1. Pd₅ZnP (#123): DFT (r2SCAN) density of states within about 0.4 eV of the Fermi level 0.420 states/eV per atom